First-principles data

When an O atom (bonded to 1 In and 2 Zn; to 1 In and 3 Zn without the defect; 1.77 Å from the defect) at an O vacancy holding two H (charge +2; as one H on metal and a hydroxyl; the missing O was bonded to 3 In and 1 Ga; nearest metals In at 2.1 Å, In at 2.2 Å, Ga at 2.3 Å, In at 2.4 Å and Ga at 3.4 Å) in amorphous InGaZnO4 is calculated with DFT-r2SCAN (remark: not checked against measurements; a learned potential made the glass; without the cell's charged background, about 0.2 eV higher per unit of positive charge; with the core hole its sign may differ), the initial-state O 1s binding-energy shift (relative to its element's mean in the defect-free film) is -0.39 eV and the initial-state O 1s binding-energy shift (relative to the same atom without the defect) is -0.14 eV.

We ran LC-ωPBE-D3(BJ)/SMD//B3LYP-D4 with no outer waters on [Cu(H₂O)₆]²⁺ + C₄H₅NO₄²⁻ = [Cu(C₄H₅NO₄)(H₂O)₃] + 3 H₂O (aqueous) (ligand, in any protonation state: iminodiacetate) (remark: the same calculation in ωB97M-V/SMD missed its lab check; the method's mean absolute error on like measurements is 8.8 log units) and found that its log10 of the binding constant at 25 °C is 30.1.

We ran r²SCAN ΔSCF on r²SCAN+rVV10 geometries on a Cl atom (in Cl3Hf; bonded to Hf) of reacted HfCl4 (split into Cl3Hf (on Co and Si) and Cl (on Co and Si)) on bare CoSi2(111), ending in a Si-Co-Si trilayer (coverage 0.91 per nm²) (remark: its lab check passed, but had no case like this; other products may be lower) and found that its core-level Cl 2p3/2 binding energy (from the Fermi level, calibrated to one measured line) is 198.25 eV.

When the reaction Ca* + SiCl4(g) → [1 Si in Ca's place, with 2 Cl adsorbed]* + CaCl2(g) at a top Ca atom (originally bonded to 5 O) on clean CaO(100) (lateral cell area of 1.37 nm²) is calculated with r²SCAN+rVV10 (remark: not checked against measurements), the reaction energy of the conversion is -2.79 eV.

When the reaction BuNH2 → C4H10N* + H* (by N-H scission; BuNH2 = butylamine) on amorphous HfO₂ film surface with an areal OH density of 6.7/nm² (at a gas pressure of 10 Pa, in a 1.19 nm² simulation cell) is calculated with transition-state theory on rev-vdW-DF2//r²SCAN+rVV10 (remark: this method missed its lab check on sticking probabilities; a lower path may exist; one patch of a glass that a learned potential made; the product can fall back, so it assumes a further step that takes 1 s; with estimated vibrations), the log10 of the net rate per site in s⁻¹, ignoring competing reactions (150 °C) is -12.1, the log10 of the net rate per site in s⁻¹, ignoring competing reactions (250 °C) is -12.1, the log10 of the net rate per site in s⁻¹, ignoring competing reactions (350 °C) is -12.5 and the log10 of the net rate per site in s⁻¹, ignoring competing reactions (450 °C) is -12.7.

When gaseous CF3COF⁻ (doublet, anion of: trifluoroacetyl fluoride) is calculated with ωB97X-D3(BJ), the shortest C-F bond length is 1.354 Å, the longest C-F bond length is 1.459 Å, the C-C distance is 1.513 Å and the C-O bond length is 1.246 Å.

When the Nᵢ defect in HfAl [Cmcm] is calculated with RPBE (remark: not checked against measurements), the formation energy relative to that of N's most stable site (extreme Hf-rich limit, where a native defect costs no energy) is 0.00 eV, the formation energy relative to that of N's most stable site (extreme Al-rich limit, where a native defect costs no energy) is 0.00 eV and the formation energy relative to that of N's most stable site (chemical potentials midway between their two extremes) is 0.00 eV.

We ran RPBE on interstitial C at the metastable form of the coincidence interface of IrAl(110) with O-terminated α-quartz SiO2(0001) (one impurity atom per 1.27 nm², near-coincidence match of 10:6 surface cells, in-plane rotation 0°, misfit accommodated by straining SiO₂ 1.4% and -0.6%) (remark: not checked against measurements; an idealized interface, with no sites tried inside the SiO2; the partner has distorted; the clean interface may be only metastable) and found that its segregation energy from an interstitial site in bulk IrAl (negative if bound) (most stable site) is -4.51 eV.

When a 5-layer stack of MoS2 in AbA CaC BcB CbC BaB stacking (site letters run upward through the stack, cations lowercase and anions uppercase) is calculated with r²SCAN+rVV10 (remark: not checked against measurements), the theoretical band gap is 1.1 eV.

When a C atom (bonded to H and 2 C, and to Ru of the surface) of intact adsorbed (benzene)(1,3-cyclohexadiene)ruthenium on adsorbate-free Ru(0001) (at a coverage of 0.99/nm²) is calculated with RPBE ΔSCF on r²SCAN+rVV10 geometries (remark: its lab check passed, but had no case like this; partly dissociated, with a bond stretched by over 18%; at best metastable, as a reacted form is lower), the core-level C 1s binding energy (from the Fermi level, calibrated to one measured line) is 283.71 eV.

We ran PBEsol + a wind-force scattering model on the exchange of a solute Ag atom with a neighboring Mo vacancy in Mo (molybdenum) [Im-3m] (jump vector (0.5, 0.5, 0.5) in fractional coordinates, jump length 2.73 Å) (remark: the same calculation in r2SCAN missed its lab check; its sign is often wrong in transition metals) and found that its electron-wind coefficient K, the wind's effective charge times the resistivity (negative if pushed along the electron flow) (current along the jump) is -49 μΩ cm.

When the reaction N-H* + AlH3(NMe3) → N-AlH2(NMe3)* + H2 (AlH3(NMe3) = trihydrido(trimethylamine)aluminium) on a-Si₃N₄ slab terminated by NH₂ (4.3 nm⁻²) and NH (4.3 nm⁻²) (lateral cell area: 1.16 nm²) is calculated with ωB97M-V//r²SCAN+rVV10 (remark: r2SCAN+rVV10 missed its lab check on barriers; its edge-sharing tetrahedra may be unusually reactive; one patch of a glass that a learned potential made; the slab has a lower form), the activation barrier (from the adsorbed state) is 1.47 eV and the transition-state energy (relative to the separated reactants) is 0.32 eV.

We ran rev-vdW-DF2//r²SCAN+rVV10 on the reaction MoCl5 → MoCl4* + Cl* at a full inhibitor layer of pyrrole (bound by pyrrole + OH* → C4H4N* + H2O; 2.7 per nm²) on amorphous Al₂O₃ film surface with an areal OH density of 7.2/nm² (lateral cell area: 1.11 nm²) (remark: not checked against measurements; one patch of a glass that a learned potential made; the slab has a lower form) and found that its transition-state energy (relative to the separated reactants) is -0.25 eV, its activation barrier (from the adsorbed state) is 0.99 eV, its shift of the transition-state energy by the inhibitor (inhibited less uninhibited surface, each at its best site) is 1.16 eV and its reaction energy (from the separated reactants to the adsorbed products) is -0.59 eV.

We ran CCSD(T)//ωB97X-D3(BJ) on the reaction WCl₃(OH)(g) + e⁻ → WCl₃(g) + OH⁺(g) + 2e⁻ (remark: not checked against measurements) and found that its thermochemical threshold energy at 0 K is 17.04 eV.

We ran LC-ωPBE-D3(BJ)/SMD//B3LYP-D4 with no outer waters on the aqueous half-reaction [Ir(OH)2(H2O)4]²⁺ + H⁺ + e⁻ ⇌ [Ir(OH)(H2O)5]²⁺ (remark: the same calculation in ωB97M-V/SMD missed its lab check; the method's mean absolute error on like measurements is 0.44 V) and found that its standard reduction potential vs SHE is 1.23 V.

We ran detailed balance with unit sticking on rev-vdW-DF2 on adsorbed Ti(C₆H₆)₂ on the Si termination of C49-TiSi₂(021) (indexed with a < c < b) (remark: this method missed its lab check on binding energies) and found that its log10 of the desorption rate constant in s⁻¹ (200 °C) is 8.4, its log10 of the desorption rate constant in s⁻¹ (300 °C) is 9.8 and its log10 of the desorption rate constant in s⁻¹ (400 °C) is 10.8.

We ran HSE06 on r²SCAN+rVV10 geometries on calcium and tungsten co-doped Hf₀.₅Zr₀.₅O₂, antipolar orthorhombic phase (Pbca), at 6.25% and 6.25% of cation sites, respectively (cell and ions relaxed to zero stress, single Hf₁₄Zr₁₄Ca₂W₂O₆₄ SQS cell) (remark: not checked against measurements) and found that its highest filled level relative to the polar Pca21 phase's (aligned at the anions) is -0.04 eV and its lowest empty level relative to the polar Pca21 phase's (aligned at the anions) is -0.09 eV.

When the gas-phase reaction SeEt2 → SeHEt + C2H4 is calculated with ωB97M(2)//PBE0-D3(BJ) (remark: not checked against measurements), the reaction enthalpy at 298 K is 96.5 kJ/mol.

When Sc-doped polar orthorhombic Hf₀.₅Zr₀.₅O₂ (Pca2₁) with Sc on 6.25% of cation sites and charge-compensating vacancies on 1.56% of O sites (-2% biaxial strain relative to the polar phase's (001) plane, lowest-energy orientation for this phase, one Hf₁₅Zr₁₅Sc₂O₆₃ SQS cell) is calculated with r²SCAN+rVV10, the volume per cation site is 33.39 Å³ and the mean in-plane stress (positive if tensile) is -1.3 GPa.

We ran DFT-PBEsol on MgHg₂ [I4/mmm] (geometry optimized at the r²SCAN level) and found that its ballistic conductance per area (across the (001) plane) is 0.489 ×10¹⁵ S/m², its ballistic conductance per area (across the (100) plane) is 0.601 ×10¹⁵ S/m², its ballistic conductance per area (across the (110) plane) is 0.616 ×10¹⁵ S/m², its ballistic conductance per area (across the (101) plane) is 0.595 ×10¹⁵ S/m² and its ballistic conductance per area (across the (111) plane) is 0.615 ×10¹⁵ S/m².

We ran harmonic transition-state theory on r²SCAN+rVV10//rev-vdW-DF2 on the reaction Mo(NH3)F3* → Mo(NH2)F3* + H* on Mo/N-terminated β-Mo2N(001) (remark: the same calculation in rev-vdW-DF2 missed its lab check on barriers; may include the slab's own magnetism) and found that its log10 of the forward rate constant in s⁻¹ (200 °C) is 8.0, its log10 of the forward rate constant in s⁻¹ (300 °C) is 8.6, its log10 of the forward rate constant in s⁻¹ (400 °C) is 9.0 and its log10 of the backward rate constant in s⁻¹ (300 °C, per site at unit coverages) is -2.3.

We ran PBEsol (partly with r²SCAN force constants) + T-matrix and Boltzmann transport on interstitial C in wurtzite AlN [P63mc] (charge +2, no free-carrier scattering, 1e20 defects/cm³, averaged over directions) (remark: the same calculation in r2SCAN missed its lab check on dopants that give free carriers; the defect's scattering is probably a little low; from a small supercell, whose images affect the defect strongly) and found that its reduction of the lattice thermal conductivity at 300 K is 63 % and its added thermal resistivity at 300 K is 5.5 m K/kW.

We ran DFT-r2SCAN on one additional H atom incorporated in an amorphous Ti₃₅Si₂₂N₄₃ matrix (in one cell, at the most stable site, with nearby atoms Ti 1.89, Ti 1.89, N 2.61 Å away, without zero-point energy) (remark: not checked against measurements; a learned potential made the glass) and found that its solution energy at the most stable site (per atom, from H2 gas) is -0.31 eV.

When the first intermediate in the aqueous cleavage of the Si-N bond of Si(OSiH3)(NH2)2-NHSiH3 (a cluster model of silicon oxynitride) by HF with H3O⁺ (3 further explicit waters, etchant at 1 mol/L, its parts already together, associative path; at this point: adduct) is calculated with ωB97M-V/SMD//B3LYP-D4, the Si-N Wiberg bond order (bond to the leaving group) is 0.79, the intrinsic atomic orbital charge on the central Si is 1.79 e, the intrinsic atomic orbital charge on the leaving N is -1.17 e and the Si-F Wiberg bond order (new bond) is 0.46.

When the reaction C2H5* → H* + C2H4(g) (β-hydride elimination; the group's β H atom goes to the Si atom that bore the alkyl) at two bonded surface atoms (Si-C2H5 and C-H) on otherwise H-terminated 4H-SiC(11-20) (1.07 nm² slab cell) is calculated with HSE06-D3(BJ)//r²SCAN+rVV10 with a CCSD(T) cluster correction (remark: not checked against measurements), the activation barrier is 4.87 eV and the reverse barrier (from the adsorbed products) is 3.64 eV.

When the gas-phase reaction e + WO₂I → WOI + O⁺ + 2e is calculated with B2GP-PLYP-D3(BJ)//ωB97X-D3(BJ) (remark: not checked against measurements), the thermochemical threshold energy at 0 K is 20.98 eV.

We ran ωB97M-V/SMD//B3LYP-D4 with no outer waters on the aqueous conversion of [CaCl(H2O)6]⁺ (pentagonal bipyramidal, singlet) to [CaCl(H2O)5]⁺ (octahedral, singlet) (balanced by liquid water) (remark: not checked against measurements) and found that its standard Gibbs energy change at 25 °C is -3.5 kJ/mol.

We ran r²SCAN+rVV10 on an adsorbed tin cluster of 6 atoms on clean TiN(100) (most stable of the structures adsorbed flat) and found that its shortest Sn-Sn distance within the cluster is 3.13 Å, its shortest distance to a surface N atom is 2.28 Å, its net Bader charge on the cluster is -0.05 e, its net Hirshfeld spin moment on the cluster is 0.0 μB and its adhesion energy against the free cluster frozen in this shape (positive if bound) is 6.57 eV.

We ran DFT-PBEsol on the Zr adatom on Al/Zr-terminated L12 Zr3Al(110) (ideal cut, lowest-energy termination) (remark: the same calculation in r2SCAN missed its lab check on pure metals' adatoms; its lowest form is Zr on Al's site plus Al adatom; this ideal face wouldn't be stable in equilibrium) and found that its migration barrier counted from the lowest metastable state on its path (across [001]) is 0.44 eV.

We ran HISS on near-interface oxygen vacancy in a-ZrO₂/a-Al₂O₃ (2.0 Å from interface 2 in a-Al₂O₃, coordinated by 3 Al and 1 Zr) (remark: one site in one model; includes a wider rearrangement of the stack; not converged with the cell's size; a lower structure may be missing; the same calculation in HSE06 missed its lab check) and found that its transition level above valence band of amorphous ZrO2 (+2/0) is 4.54 eV.

We ran DFT-HSE06 on rocksalt scandium arsenide (geometry optimized at the r²SCAN level) and found that its ballistic conductance per area (across the (001) plane) is 0.118 ×10¹⁵ S/m², its ballistic conductance per area (across the (110) plane) is 0.121 ×10¹⁵ S/m² and its ballistic conductance per area (across the (111) plane) is 0.123 ×10¹⁵ S/m².

When the band of the Si-Si stretch of Si bonded to three C and Si (mixed with the motion of the slab's own bonds; one mode per cell) at the reacting site after the step Si-H* + SiMe3Cl → Si-SiMe3* + HCl on Si(100)-(2×1):H with one H bonded to each Si of every dimer (lateral cell size 1.2 nm²) is calculated with r²SCAN+rVV10 (remark: the product may have lower forms), the mean length of the stretching bonds is 2.365 Å and the Cartesian force constant between the bond's two atoms (along the bond) is 8.0 eV/Å².